Computed values

DFT-HSE06 predicts that BaCu3NbO5 (#17) has a calculated minimum direct band gap of 2.28 eV and a density of 5.61 g/cm3. r2SCAN+U gives CaMnO2 (#15) a calculated minimum direct band gap of 3.11 eV. r2SCAN+U predicts that Ca3Fe2Si4O14 (C2/c) has a calculated minimum direct band gap of 2.27 eV. DFT-r2SCAN predicts that MgInSiN3 (#102) has a calculated minimum direct band gap of 2.72 eV. DFT-r2SCAN gives GeTeS (#14) a calculated minimum direct band gap of 1.49 eV. DFT-HSE06 gives PbCuO2 (Imma) a calculated minimum direct band gap of 2.60 eV and a calculated Eg^SOC of 2.04 eV. r2SCAN+rVV10 gives SiTeO5 (Pna21) a calculated minimum direct band gap of 3.09 eV. DFT-r2SCAN predicts that SrAg2SnO4 (#12) has a calculated minimum direct band gap of 1.55 eV. DFT-HSE06 gives GeSe2S (#33) a calculated minimum direct band gap of 2.61 eV. DFT-HSE06 predicts that chalcopyrite BeSiN2 has a calculated minimum direct band gap of 4.87 eV. r2SCAN+rVV10 gives SrMg2O3 (#71) a calculated minimum direct band gap of 4.08 eV. r2SCAN+U gives MnB4O7 (#31) a calculated minimum direct band gap of 5.19 eV. r2SCAN+rVV10 predicts that Cu2Hg2O5 (Pna21) has a calculated minimum direct band gap of 0.82 eV. r2SCAN+U predicts that ScCrF5 (P21/m) has a calculated minimum direct band gap of 2.85 eV. r2SCAN+U gives PrEuTiO4 (#2) (remark: 4f levels left out) a calculated minimum direct band gap of 0.29 eV. HSEsol predicts that Li4HgS3 (#12) has a calculated minimum direct band gap of 4.02 eV, a density of 3.48 g/cm3 and a formation energy ΔEcp relative to the most competing phases of 32 meV per atom. r2SCANh predicts that Lu2MgHfO6 (#14) has a calculated minimum direct band gap of 4.63 eV, a calculated Eg^SOC of 4.27 eV, a density of 9.53 g/cm3 and a formation energy ΔEcp relative to the most competing phases of 82 meV per atom. r2SCAN+rVV10 predicts that ScInHfS5 (#109) has a calculated minimum direct band gap of 1.45 eV. DFT-r2SCAN predicts that MnScO3 (#8) has a calculated minimum direct band gap of 1.91 eV. DFT-r2SCAN gives CaMnN2 (#14) a calculated minimum direct band gap of 0.43 eV. DFT-r2SCAN gives ScZr5O9Se2F (Pmm2) a calculated minimum direct band gap of 1.93 eV and a calculated Eg^SOC of 1.78 eV. DFT-HSE06 predicts that ZnBeWMoN4 (Pm) has a calculated minimum direct band gap of 1.64 eV. DFT-HSE06 predicts that NaLiRuNbO6 (#7) has a calculated minimum direct band gap of 2.06 eV. DFT-HSE06 gives LiMnCrS3 (#161) a calculated minimum direct band gap of 1.35 eV.